Computed values

According to DFT-LDA, α-oxygen (O) (initially C2/c) has a volume of 14.7 Å³ per atom. According to DFT (r2SCAN), ScV<sub>2</sub> (space group P6/mmm, hexagonal) has a volume of 16.4 Å³ per atom. At the SevenNet-0 (machine-learned potential) level, Ba2Zn2Sn (space group C2/c) shows a volume of 31.7 Å³ per atom. At the DFT (r2SCAN) level, SrPd<sub>5</sub>Ga<sub>2</sub> (space group Immm, orthorhombic) (under biaxial strain of -2.4% in the (100) plane) shows a volume of 17.5 Å³ per atom.